Task: estimate the r2SCAN+rVV10 shifted to the HSE06 gap result for C20H22B2N2O14 (space group #2).
Answer: photon energy hν at the 1 per micron onset of direct absorption 4.06 eV, calculated blueshift of the absorption onset from the bandgap 0.43 eV, photon energy hν at the 10 per micron onset of direct absorption 4.10 eV, optical absorption coefficient for vertical transitions at a wavelength of 589 nm 0.00 per μm and ideal PCE at 0.5 μm absorber thickness (direct transitions only) 0.0 %

Task: estimate the r2SCAN shifted to the HSE06 gap result for RbPO2F2 (space group #62).
Answer: photon energy hν at the 1 per micron onset of direct absorption 8.01 eV, calculated blueshift of the absorption onset from the bandgap 0.71 eV, photon energy hν at the 10 per micron onset of direct absorption 9.32 eV, optical absorption coefficient for vertical transitions at a wavelength of 589 nm 0.00 per μm and ideal PCE at 0.5 μm absorber thickness (direct transitions only) 0.0 %